First-principles data

Calculations on a (10$\bar{1}$1)-oriented Cs$_{3}$(B$_{12}$H$_{12}$)Br surface in R$\bar{3}$m (terminated by half a plane of Cs$_{2}$Br, with H beneath, from the bulk band edges) with HSE06 yield an EA of 0.3 eV.
With r2SCAN+U, we obtain for a (001)-oriented gillespite-type CaCrSi$_{4}$O$_{10}$ surface (terminated by half a plane of Ca, with CrO$_{4}$ beneath, from the bulk band edges) an EA of 0.7 eV.
With HSE06, we obtain for a (010)-oriented BaSn$_{2}$O$_{3}$ surface in C2/c (Ba-terminated, with O beneath, from the bulk band edges) an EA of 0.4 eV.
With r2SCAN+rVV10, we obtain for a (001)-oriented AgCuIn$_{2}$Se$_{4}$ surface in I$\bar{4}$ (terminated by half a plane of Se, with CuIn beneath, from the bulk band edges) an EA of 4.7 eV.
With r2SCAN, we obtain for a (0001)-oriented Gd$_{6}$MoO$_{12}$ surface in R$\bar{3}$ (terminated by 3 O, with 3 O and 3 Gd beneath, from the bulk band edges) an EA of 3.5 eV.
Calculations on the (100) surface of LaCuMgSe3 in P21/m (ending in Se over Mg, from the bulk band edges) with HSE06 yield an EA of 4.4 eV.
Calculations on the (100) surface of NiSb2O6 in P42/mnm (ending in 3 O over NiSb2, from the bulk band edges) with r2SCAN+U yield an EA of 6.7 eV.
Calculations on the (101) surface of BaSr2AlO4F in I4/mcm (ending in half a plane of O2F over Sr, O, BaAl, O, Sr, O2F and Sr, from the bulk band edges) with r2SCAN yield an EA of 0.1 eV.
Calculations on the (010) surface of KMgPO4·H2O in Pmn21 (ending in K over O, from the bulk band edges) with r2SCAN yield an EA of -0.7 eV.
Calculations on a (110)-oriented Zr$_{3}$WN$_{6}$ surface in Cmc2$_{1}$ (N-terminated, with ZrN beneath, from the bulk band edges) with r2SCAN yield an EA of 3.5 eV.
Calculations on the (120) surface of Ca2PdO4 in Pbam (ending in half a plane of Pd over O, from the bulk band edges) with r2SCAN yield an EA of 4.2 eV.
Calculations on a (10$\bar{1}$1)-oriented Ba$_{7}$Pd(BO$_{3}$)$_{6}$ surface in R$\bar{3}$ (Ba-terminated, with 2 O beneath, from the bulk band edges) with HSE06 yield an EA of 1.9 eV.